formula; space group; case; method; remark; result
Sr2AlO3Br; P4/nmm; -; r2SCAN meta-GGA; -; volume 16.4 Å³ per atom
Li2FeAlO4 (lithium iron aluminum oxide); C2221; -; r2SCAN+U; -; "largest atomic moment 3.80 μB; magnetisation 0.00 T; lead of parallel spins over the best other order -5 meV per magnetic atom"
Dy4Te3S4; C2/m; -; HSE06 with spin-orbit coupling where it matters, averaged at 300 K, over all directions; without spin-orbit coupling; mean hole mass in HSE06 0.63 mₑ
TiNbC2 (titanium niobium carbide); R-3m; -; r2SCAN meta-GGA; metallic, and in good metals electrons carry most of the heat; "electronic thermal conductivity by Wiedemann Franz at 300 K 38.00 W/(m K); Debye mean of the sound speeds 6.33 km/s; highest sound speed in any direction 9.72 km/s; lowest sound speed in any direction 5.50 km/s; acoustic impedance of a polycrystal 60.2 MRayl; least lattice thermal conductivity at 300 K by Cahill's model 1.60 W/(m K)"
Fe5Al4; I4/mmm; -; r2SCAN meta-GGA; -; net magnetic moment 1.38 μB per atom
CuIn31Sn16Se16 (copper indium tin selenide); P2; (111) surface plane; r2SCAN+rVV10; -; surface energy 0.55 J/m²
DyRhGe (dysprosium rhodium germanide); Pnma; (101) surface plane; RPBE; -; adsorption energy of CO by RPBE -1.75 eV
CsSH; P21/m; -; derived from HSE06, and from the study of self-trapping (r2SCAN+rVV10, with the carrier's self-interaction removed), with any spin-orbit correction; -; calculated band gap, with any spin-orbit shift, less the depth of the self-trapped hole's level 1.77 eV